La4PdO7 (space group C2/m); r2SCAN + SOC (remark: The undoped crystal's own electrons and holes change the coefficient by 10 μV/K or more up to 10¹⁸ per cm³ at 600 K and up to 10²⁰ at 900 K, and the second set's often at heavier doping and lower temperature too. Those values, of which some even have their sign reversed, hang on the gap, and on giving electrons and holes the same relaxation time. r2SCAN usually makes a gap too narrow. HSE06 gives these bands a gap of 2.17 eV); undoped Seebeck coefficient (best conducting, 600 K) -436 μV/K; undoped Seebeck coefficient (best conducting, 900 K) -331 μV/K; undoped Seebeck coefficient (second, 600 K) -538 μV/K; undoped Seebeck coefficient (second, 900 K) -360 μV/K; undoped Seebeck coefficient (third, 600 K) 70 μV/K; undoped Seebeck coefficient (third, 900 K) 95 μV/K
ScCuGe (space group P-62m); HSE06 + SOC; undoped Seebeck coefficient (300 K) -15 μV/K; undoped Seebeck coefficient (600 K) -20 μV/K; undoped Seebeck coefficient (900 K) -15 μV/K
Ag2CdGeTe2Se2 (space group C2); r2SCAN + SOC (remark: The undoped crystal's own electrons and holes change the coefficient by 10 μV/K or more up to 10¹⁹ per cm³ at 600 K and up to 10²⁰ at 900 K, and the second set's often at heavier doping and lower temperature too. Those values, of which some even have their sign reversed, hang on the gap, and on giving electrons and holes the same relaxation time. r2SCAN usually makes a gap too narrow. HSE06 gives these bands a gap of 0.67 eV); undoped Seebeck coefficient (best conducting, 300 K) -336 μV/K; undoped Seebeck coefficient (best conducting, 600 K) -166 μV/K; undoped Seebeck coefficient (best conducting, 900 K) -115 μV/K; undoped Seebeck coefficient (second, 300 K) -288 μV/K; undoped Seebeck coefficient (second, 600 K) -159 μV/K; undoped Seebeck coefficient (second, 900 K) -112 μV/K
ordered CdTe0.2Se0.8 (space group P3m1); HSE06 + SOC; undoped Seebeck coefficient (300 K) -506 μV/K; undoped Seebeck coefficient (600 K) -292 μV/K; undoped Seebeck coefficient (900 K) -216 μV/K
BaAuScSe3 (space group P2_1/m); r2SCAN + SOC (remark: The undoped crystal's own electrons and holes change the coefficient by 10 μV/K or more up to 10¹⁹ per cm³ at 600 K and up to 10²⁰ at 900 K, and the second set's often at heavier doping and lower temperature too. Those values, of which some even have their sign reversed, hang on the gap, and on giving electrons and holes the same relaxation time. r2SCAN usually makes a gap too narrow. HSE06 gives these bands a gap of 0.87 eV); undoped Seebeck coefficient (best conducting, 300 K) 130 μV/K; undoped Seebeck coefficient (best conducting, 600 K) 67 μV/K; undoped Seebeck coefficient (best conducting, 900 K) 41 μV/K; undoped Seebeck coefficient (second, 300 K) -510 μV/K; undoped Seebeck coefficient (second, 600 K) -338 μV/K; undoped Seebeck coefficient (second, 900 K) -284 μV/K
Tl2HgSiSe4 (space group I-42m); HSE06 + SOC; undoped Seebeck coefficient (600 K) -183 μV/K; undoped Seebeck coefficient (900 K) -194 μV/K
BaCaMgSb2 (space group Cmc2_1); HSE06 + SOC; undoped Seebeck coefficient (c, 300 K) 755 μV/K; undoped Seebeck coefficient (c, 600 K) 411 μV/K; undoped Seebeck coefficient (c, 900 K) 289 μV/K
SnTe2S6 (space group C2/m); HSE06 + SOC; undoped Seebeck coefficient (best conducting, 600 K) -642 μV/K; undoped Seebeck coefficient (best conducting, 900 K) -402 μV/K; undoped Seebeck coefficient (second, 600 K) -340 μV/K; undoped Seebeck coefficient (second, 900 K) -175 μV/K; undoped Seebeck coefficient (third, 600 K) -121 μV/K; undoped Seebeck coefficient (third, 900 K) 24 μV/K
ordered SrTe0.8Se0.2 (space group I4/mmm); r2SCAN + SOC; undoped Seebeck coefficient (a, 900 K) -302 μV/K; undoped Seebeck coefficient (c, 900 K) -722 μV/K
TaRhGe (space group Pnma); HSE06 + SOC; undoped Seebeck coefficient (300 K) 15 μV/K; undoped Seebeck coefficient (600 K) 12 μV/K; undoped Seebeck coefficient (900 K) 7 μV/K
La2Ni5C3 (space group P4/mbm); r2SCAN + SOC (remark: The undoped crystal's own electrons and holes change the coefficient by 10 μV/K or more up to 10²¹ per cm³ at 300 K, up to 10²¹ at 600 K and up to 10²¹ at 900 K, and the second set's often at heavier doping and lower temperature too. Those values hang on the overlap, and on giving electrons and holes the same relaxation time. r2SCAN can close a real gap); undoped Seebeck coefficient (300 K) 45 μV/K; undoped Seebeck coefficient (600 K) 39 μV/K; undoped Seebeck coefficient (900 K) 21 μV/K
Cd4BeTe5 (space group I-4); r2SCAN + SOC; undoped Seebeck coefficient (a, 900 K) -468 μV/K; undoped Seebeck coefficient (c, 900 K) -484 μV/K
half-Heusler TaFeSb (space group F-43m); r2SCAN + SOC (remark: The undoped crystal's own electrons and holes change the coefficient by 10 μV/K or more up to 10¹⁸ per cm³ at 900 K, and the second set's often at heavier doping and lower temperature too. Those values hang on the gap, and on giving electrons and holes the same relaxation time. HSE06 gives these bands a gap of 1.57 eV); undoped Seebeck coefficient (600 K) -351 μV/K; undoped Seebeck coefficient (900 K) -168 μV/K
ordered In0.25Ga0.75Sb (space group P-43m); r2SCAN + SOC (remark: The undoped crystal's own electrons and holes change the coefficient by 10 μV/K or more up to 10¹⁹ per cm³ at 300 K, up to 10¹⁹ at 600 K and up to 10¹⁹ at 900 K, and the second set's often at heavier doping and lower temperature too. Those values, of which some even have their sign reversed, hang on the gap, and on giving electrons and holes the same relaxation time. r2SCAN can close a real gap); undoped Seebeck coefficient (300 K) -57 μV/K; undoped Seebeck coefficient (600 K) -76 μV/K; undoped Seebeck coefficient (900 K) -107 μV/K
enargite-type copper selenophosphate; r2SCAN + SOC (remark: The undoped crystal's own electrons and holes change the coefficient by 10 μV/K or more up to 10¹⁹ per cm³ at 600 K and up to 10²⁰ at 900 K, and the second set's often at heavier doping and lower temperature too. Those values, of which some even have their sign reversed, hang on the gap, and on giving electrons and holes the same relaxation time. r2SCAN usually makes a gap too narrow. HSE06 gives these bands a gap of 1.02 eV); undoped Seebeck coefficient (a, 300 K) -250 μV/K; undoped Seebeck coefficient (a, 600 K) -183 μV/K; undoped Seebeck coefficient (a, 900 K) -157 μV/K; undoped Seebeck coefficient (b, 300 K) -478 μV/K; undoped Seebeck coefficient (b, 600 K) -189 μV/K; undoped Seebeck coefficient (b, 900 K) -53 μV/K
η-TiNi3; r2SCAN + SOC (remark: The undoped crystal's own electrons and holes change the coefficient by 10 μV/K or more up to 10²¹ per cm³ at 300 K, up to 10²¹ at 600 K and up to 10²¹ at 900 K, and the second set's often at heavier doping and lower temperature too. Those values, of which some even have their sign reversed, hang on the overlap, and on giving electrons and holes the same relaxation time. HSE06 gives these bands no gap); undoped Seebeck coefficient (a, 300 K) 9 μV/K; undoped Seebeck coefficient (a, 600 K) 21 μV/K; undoped Seebeck coefficient (a, 900 K) 29 μV/K; undoped Seebeck coefficient (c, 300 K) -18 μV/K; undoped Seebeck coefficient (c, 600 K) -26 μV/K; undoped Seebeck coefficient (c, 900 K) -26 μV/K